Computed values

formula & case & theory & remark & result \\
\hline
the gas-phase dissociative ionization e⁻ + TaClBr2 → TaBr2 + Cl⁺ + 2 e⁻ & - & ωB97M-V//ωB97X-D3(BJ) & not checked against measurements; a ground state's spin is unsure & thermochemical threshold energy at 0 K 17.79 eV \\
In-Ga-Zn oxide (amorphous, 5:1:6 metal atomic ratio) & Zn atom (bonded to 4 O; 3.95 Å from the defect) at an O vacancy (charge 0; the missing O was bonded to 2 In, 1 Ga and 1 Zn; nearest metals Ga at 1.6 Å, In at 1.8 Å, Zn at 2.3 Å, In at 2.7 Å and In at 3.5 Å) & r2SCAN meta-GGA & such values missed their lab check; a learned potential made the glass & quadrupole coupling C_Q of ⁶⁷Zn -20.7 MHz; field-gradient asymmetry η 0.62 \\